Calculated properties

Calculations on a random alloy of YTi0.5Cr0.5O3 in Pnma with DFT-HSE06 yield a calculated electronic band gap of 2.11 eV.

Calculations on Pb replacing Bi in Bi2MgO4 in C2/m with r²SCAN with HSE06 band edges yield an unpaired electron count at charge +1 of 0.00, an unpaired electron count at charge 0 of 1 and an unpaired electron count at charge -1 of 0.00.

With r²SCAN+rVV10 with HSE06 band edges, we obtain for a native Se interstitial in Cd4TeSe3 in P-43m a (2+/+) charge transition level above the VBM of 0.08 eV, a (2+/+) charge transition level below the CBM of 1.32 eV, a (+/0) charge transition level above the VBM of 0.20 eV and a (+/0) charge transition level below the CBM of 1.20 eV.

With r²SCAN+rVV10, we obtain for Hf2NbSe6 in C2/m a Fermi-level DOS including spin-orbit effects of 0.35 per eV per atom.

Calculations on Ba and Pd on each other's sites in BaPd in Cmcm (charge: 0) with DFT-r2SCAN yield an antisite pair formation energy (nearby sites) of 4.37 eV.

Calculations on Li replacing Ca in CaZr2TeO8 in Cmmm with r²SCAN with HSE06 band edges yield a (0/−) charge transition level above the VBM of 0.82 eV and a (0/−) charge transition level below the CBM of 3.12 eV.

With DFT-HSE06, we obtain for interstitial Nb in monoclinic AlNbO4 in C2/m a (2+/+) charge transition level above the VBM of 3.78 eV, a (2+/+) charge transition level below the CBM of 1.33 eV, a (+/0) charge transition level above the VBM of 4.25 eV, a (+/0) charge transition level below the CBM of 0.86 eV, a (0/−) charge transition level above the VBM of 4.55 eV and a (0/−) charge transition level below the CBM of 0.56 eV.

Calculations on Ti replacing Hf adjacent to Y replacing Zr in HfZrO4 (hafnium zirconate) in Pc (ordered alloy) with DFT-r2SCAN yield a (0/−) charge transition level above the VBM of 0.10 eV, a (−/2−) charge transition level above the VBM of 3.48 eV and a (2−/3−) charge transition level above the VBM of 4.44 eV.